{"compound": "Ir2 Ru1 Te6", "space_group": "C2/m", "method": "RPBE", "remark": "−2.17 eV on another face", "adsorption energy of O less that of OOH by RPBE [eV]": -1.83}